| Compound | System | Theory | Result |
|---|---|---|---|
| antipolar orthorhombic (Pbca) HfO2 with Lu on 12.5% of the cation sites and Nb on 12.5% of the cation sites | stress-free, one quasi-random Hf24Lu4Nb4O64 cell | r2SCAN+rVV10 | effective coordination number of lutetium 6.8; mean bond distance of Lu to its bonded neighbours 2.222 angstrom; effective coordination number of hafnium 6.8; mean bond distance of Hf to its bonded neighbours 2.134 angstrom; effective coordination number of niobium 6.6; mean bond distance of Nb to its bonded neighbours 2.047 angstrom |
| antipolar orthorhombic (Pbca) ZrO2 with Lu on 6.25% of the cation sites and Nb on 6.25% of the cation sites | stress-free, one quasi-random Zr28Lu2Nb2O64 cell | r2SCAN+rVV10 | effective coordination number of lutetium 6.9; mean bond distance of Lu to its bonded neighbours 2.233 angstrom; effective coordination number of zirconium 6.8; mean bond distance of Zr to its bonded neighbours 2.148 angstrom; effective coordination number of niobium 6.7; mean bond distance of Nb to its bonded neighbours 2.053 angstrom |
| monoclinic (P21/c) Hf0.5Zr0.5O2 with Lu on 6.25% of the cation sites and compensating vacancies on 1.56% of the O sites | clamped to the polar phase's (001) plane at +2% biaxial strain, in its own lowest orientation, one quasi-random Hf15Zr15Lu2O63 cell | r2SCAN+rVV10 | effective coordination number of lutetium 6.3; mean bond distance of Lu to its bonded neighbours 2.202 angstrom; effective coordination number of hafnium 6.6; mean bond distance of Hf to its bonded neighbours 2.124 angstrom; effective coordination number of zirconium 6.6; mean bond distance of Zr to its bonded neighbours 2.138 angstrom |
| Lu-doped polar orthorhombic ZrO2 (Pca2₁) with Lu on 6.25% of cation sites and charge-compensating vacancies on 1.56% of O sites | (111)-oriented film at 0% biaxial strain, single Zr30Lu2O63 special quasirandom structure | r2SCAN+rVV10 | effective coordination number of lutetium 6.3; mean bond distance of Lu to its bonded neighbours 2.219 angstrom; effective coordination number of zirconium 6.7; mean bond distance of Zr to its bonded neighbours 2.144 angstrom; effective coordination number of oxygen 3.4; mean bond distance of O to its bonded neighbours 2.146 angstrom |
| tetragonal (P42/nmc) Hf0.5Zr0.5O2 with Lu on 6.25% of the cation sites and Ta on 6.25% of the cation sites | stress-free, one quasi-random Hf14Zr14Lu2Ta2O64 cell | r2SCAN+rVV10 | effective coordination number of lutetium 7.6; mean bond distance of Lu to its bonded neighbours 2.275 angstrom; effective coordination number of hafnium 6.5; mean bond distance of Hf to its bonded neighbours 2.133 angstrom; effective coordination number of zirconium 6.7; mean bond distance of Zr to its bonded neighbours 2.154 angstrom |
| HfO2:Lu,Ta (3.12 and 3.12 cat%, respectively) in the monoclinic P21/c phase | zero stress, one Hf30LuTaO64 special quasirandom structure (SQS) | r2SCAN+rVV10 | effective coordination number of lutetium 6.8; mean bond distance of Lu to its bonded neighbours 2.216 angstrom; effective coordination number of hafnium 6.7; mean bond distance of Hf to its bonded neighbours 2.126 angstrom; effective coordination number of tantalum 6.6; mean bond distance of Ta to its bonded neighbours 2.043 angstrom |
| polar Pca2₁ ZrO2 with cation-site fractions of 12.5% Lu and 12.5% Nb | zero stress, one Zr24Lu4Nb4O64 special quasirandom structure (SQS) | r2SCAN+rVV10 | effective coordination number of lutetium 6.7; mean bond distance of Lu to its bonded neighbours 2.227 angstrom; effective coordination number of zirconium 6.7; mean bond distance of Zr to its bonded neighbours 2.144 angstrom; effective coordination number of niobium 6.3; mean bond distance of Nb to its bonded neighbours 2.036 angstrom |
| polar Pca2₁ ZrO2 with cation-site fractions of 3.12% Lu and 3.12% Nb | zero stress, one Zr30LuNbO64 special quasirandom structure (SQS) | r2SCAN+rVV10 | effective coordination number of lutetium 6.8; mean bond distance of Lu to its bonded neighbours 2.231 angstrom; effective coordination number of zirconium 6.7; mean bond distance of Zr to its bonded neighbours 2.146 angstrom; effective coordination number of niobium 6.4; mean bond distance of Nb to its bonded neighbours 2.043 angstrom |